Computed values

[rev-vdW-DF2] α-cristobalite SiO2(101) with 4.9 single silanols per nm², band of the O-H stretch of OH bonded to Hf (the higher in wavenumber of 2 such; one mode per cell) at the reacting site after the step Hf-O-H* + Ti(OMe)4 → Hf-O-Ti(OMe)3* + MeOH (earlier: HfCl4 binds at O-H and loses Cl as HCl, then H2O replaces the grafted group's Cl with OH, releasing HCl (three times)), 1.6 nm² cell (remark: the product may have lower forms): mean length of the stretching bonds = 0.967 Å